Simulation summary

- Al₆CuRu₃(010) surface (space group Amm2), 6.5 Å slab: PBEsol work function Φ 4.7 eV
- Ag₄Au(10-11) surface (space group R-3m), 4.9 Å slab: HSE12s work function Φ 4.4 eV
- Ti2PdSi2 (space group P4/mbm), (100) surface, 12.4 Å film: HSE06 work function Φ 3.6 eV
- Zr₆NO₂(001) surface (space group Pnnm), 4.9 Å slab: vdW-DF2 work function Φ 3.5 eV
- Hf5SnSb2 (space group I4/mcm), (101) surface, 7.5 Å film: HSE06 work function Φ 3.9 eV
- Si7C (space group I-42m), (100) surface, 12.9 Å film: LDA work function Φ 4.9 eV
- CuTi₃(110) surface (space group P4/mmm), 6.1 Å slab: HSE06 work function Φ 3.9 eV
- AlZn(100) surface (space group P4/nmm), 7.0 Å slab: LDA work function Φ 4.2 eV